FeF2 (space group P42/mnm), (001) surface, 5.6 Å film by PBEsol (remark: not the ground state) => ionization potential 4.43 eV
3C-gallium(III) phosphide, (110) surface, d_slab = 9.6 Å by HSE06@PBE => ionization potential 5.76 eV; vs experimental value: ionisation energy 5.98 eV (single crystal, (110) face, 1x1 surface)